Task: estimate the LDA result for the (11-20) surface of CdZn4S2Te3 (space group R3m) (8.3 Å film).
Answer: ionization energy 5.67 eV

Task: estimate the r²SCAN+rVV10 result for a (010) slab of lithium azide (LiN3) (space group C2/m) (8.2 Å film).
Answer: ionization energy 5.96 eV